DFT results

According to DFT (PBEsol), the (001) facet of stishovite (silicon dioxide) [No. 136] (5.4 Å film) has an EA of 3.69 eV. Experiment gives SiO2 (phase not stated) an electron affinity of 0.9 eV.
At the DFT (PBEsol) level, the (001) surface of strontianite (SrCO3) [Pnma] (16.8 Å film) (remark: doubtful) shows an EA of 0.72 eV.
According to PBE+D3(BJ), a two-dimensional structure of α-stannous oxide [No. 129] (3 layers) has an EA of 3.83 eV. When SnO (P4/nmm) is measured, the electron affinity is 3.8 eV (printed film about 4 nm thick, UPS).
At the DFT (PBEsol) level, ordered In₀.₅Ga₀.₅Sb(112̄0) [No. 156] (6.7 Å film) shows an EA of 4.46 eV.
According to LAK, the (0001) facet of lonsdaleite (carbon) [No. 194] (10.4 Å film, hydrogen-capped) has an EA of 0.51 eV.
According to LAK, a sheet of Pb4SO3 has an EA of 2.49 eV.
According to DFT (r2SCAN), Si₃Ge₂Sn(112̄0) [No. 156] (8.1 Å film, hydrogen-capped) has an EA of 3.29 eV.
At the DFT (LDA) level, a sheet of CdCl2 [P-4m2] (5 layers) shows an EA of 4.71 eV.